Crystal & Symmetry & Theory & Result \\
\hline
Li$_{2}$Nd$_{2}$Ge$_{3}$ & No. 63 & r²SCAN & mean Bader basin volume (Li) 3.5 Å³; mean Bader basin volume (Nd) 22.0 Å³; mean Bader basin volume (Ge) 31.0 Å³ \\
Pt$_{3}$Cu$_{4}$Zn & No. 71 & r²SCAN & resistivity times mean free path along worst axis 16.7 ×10⁻¹⁶ Ω m² \\
BaPtAs & I41md & r2SCAN+rVV10 & electrons per atom (filled shells, Ba 5p) 6.0; band centre from the Fermi level (filled shells, Ba 5p) -13.04 eV; electrons per atom (filled shells, Pt 5d) 9.2; band centre from the Fermi level (filled shells, Pt 5d) -2.96 eV; electrons per atom (filled shells, As 4s) 1.7; band centre from the Fermi level (filled shells, As 4s) -10.92 eV \\
LaGa$_{2}$ & No. 191 & r²SCAN & electrons per atom (filled shells, La 5d) 2.0; band centre from the Fermi level (filled shells, La 5d) -1.73 eV; electrons per atom (filled shells, La 4f) 0.1; band centre from the Fermi level (filled shells, La 4f) -1.46 eV; electrons per atom (filled shells, Ga 4s) 1.0; band centre from the Fermi level (filled shells, Ga 4s) -6.66 eV \\
Li$_{2}$PaNpN$_{4}$ & No. 119 & r2SCAN shifted to the HSE06 gap & calculated onset above band gap 0.02 eV; onset of direct absorption at 10 per μm 3.07 eV; direct absorption at 589 nm 0.00 per μm; efficiency of an ideal solar cell 0.5 μm thick by direct absorption 19.2 % \\
CsNaBa$_{2}$Cl$_{6}$ & No. 146 & r2SCAN+rVV10 & energy above hull 119 meV/atom; cohesive energy 4.02 eV/atom; density 2.99 g/cm³ \\
Sr$_{2}$Mn$_{12}$P$_{7}$ & No. 174 & r²SCAN & magnetisation 0.080 T; spin polarisation at Fermi level 16 % \\
Mo & Pm-3n & r²SCAN & mean Bader charge (Mo) 0.00 e \\
CeEuAgTe$_{3}$ & No. 63 & HSE06 & calculated least direct gap 1.52 eV \\
Sr$_{2}$Zr$_{3}$O$_{8}$ & No. 12 & GW (G0W0 from r2SCAN) & calculated least direct gap 6.46 eV; quasiparticle weight at valence top 0.77; quasiparticle weight at conduction bottom 0.82; calculated band gap with spin-orbit coupling 6.29 eV; calculated least direct gap with spin-orbit coupling 6.46 eV \\
Fr2KHoCl6 & Fm-3m & r2SCAN+rVV10 & formation energy -2.53 eV/atom \\
C$_{20}$H$_{22}$N$_{2}$NiO$_{10}$S$_{2}$ & No. 2 & r2SCAN+rVV10 & nearest neighbours (H–O) 0.98 Å; nearest neighbours (H–C) 1.08 Å; nearest neighbours (N–C) 1.34 Å; nearest neighbours (C–C) 1.37 Å; nearest neighbours (O–S) 1.46 Å; nearest neighbours (N–Ni) 2.03 Å \\
CaNbF$_{6}$ & No. 5 & HSE06 & calculated least direct gap 2.38 eV \\
CaAu$_{4}$ZnAl$_{2}$ & No. 166 & r²SCAN & resistivity times mean free path along worst axis 22.3 ×10⁻¹⁶ Ω m² \\
Mg$_{2}$Pd$_{4}$Cu$_{2}$B & No. 139 & r²SCAN & quadrupole coupling size (Pd) 61.0 MHz; highest NQR line (Pd) 16.7 MHz; field gradient Vzz (Cu) -0.90 ×10²¹ V/m²; field gradient's asymmetry (Cu) 0.00; quadrupole coupling size (Cu) 4.80 MHz; highest NQR line (Cu) 2.40 MHz \\
Sr$_{2}$RhCu & No. 160 & r2SCAN+rVV10 & absorption of a small sphere in water (400 to 700 nm) 26 μm²/μm³; absorption of a small sphere in water (700 to 1350 nm) 11 μm²/μm³ \\